Simulation summary

Si–Ge bond cleavage by aqueous OH⁻ in Si(OSiH₃)₂(GeH₃)-GeH₃ (a cluster model of SiGe beneath its native oxide), 3 additional explicit water molecules, 1 M etchant, associative mechanism | r²SCAN-D4/SMD//B3LYP-D4 (remark: this method missed its lab check; in ωB97M-V/SMD it lies below a neighboring minimum, so is no barrier from that side) | ΔG(isolated reactants → transition state 2) for cleavage of the Si–Ge bond at 25 °C: -2.7 kJ mol⁻¹
pristine Ru(0001), band of the symmetric N-C stretch of CH3 bonded to N (mixed with the rock of CH3 bonded to N; 4 modes per cell) at the reacting site after the step Hf(NMe2)4 → Hf(NMe2)3* + NMe2*, slab model with a cell area of 1.0 nm² | rev-vdW-DF2 (remark: the product may have lower forms) | mean bond distance of the stretching bonds: 1.464 Å